[one-shot HSE06 on r2SCAN+rVV10 orbitals and geometries] substrate-free HfO2 film with a thickness of 6 cation layers, cut parallel to the (011) plane of the polar Pca21 crystal, polar axis along c, clean surfaces (remark: this method missed its lab check; it may have no barrier to the lower form; only metastable; the k-mesh can miss a band edge): ionization energy (IE) from the bulk VBM at the face with positive polarization charge = 6.77 eV, depth of the bulk valence band maximum below the vacuum level of the negative polar face = 8.09 eV
[one-shot HSE06 on r2SCAN+rVV10 orbitals and geometries] a free-standing (101) film of 5 cation layers cut from tetragonal (P42/nmc) ZrO2, indexed on a 3.6 × 3.6 × 5.2 Å cell, at -1.5% biaxial strain, bare (remark: not checked against measurements; the k-mesh can miss a band edge): VBM depth below the mean vacuum level of the two faces = 8.03 eV, EA (average of both surfaces) = 2.53 eV, computed band gap E_g (counting any surface states) = 5.50 eV